Simulation summary

Calculations on Pt2Al3 in P-3m1 with MACE-MPA-0 (machine-learned potential) yield an average volume per atom of 16.2 A^3/atom. With MACE-MPA-0 (machine-learned potential), we obtain for GeSiO$_3$ in Amm2, #38 an average volume per atom of 12.6 A^3/atom.